Simulation summary

Crystal, System, Theory, Remark, "E_a,diff [eV]"
excess boron atom in a-Ta4N5, "in one cell, at the highest saddle of the easiest endless path, with nearby atoms N 1.44, N 1.55, Ta 2.41, Ta 2.47, Ta 2.71 Å away, without zero-point energy", PBEsol on rescaled r2SCAN geometries, "not checked against measurements; a most stable site has a host atom moved to another place, and a lower one may have been missed; for H in metallic glasses such barriers are mostly above the measured ones; a learned potential made the glass", 2.51
an extra F atom in amorphous WN, "mean over cells, without zero-point energy", PBEsol on rescaled r2SCAN geometries, "not checked against measurements; a cell of the glass isn't fully settled; the settled glass's own saddles weren't calculated, which makes the barrier unsure; a most stable site has a host atom moved to another place, and a lower one may have been missed; for H in metallic glasses such barriers are mostly above the measured ones; a learned potential made the glass", 2.74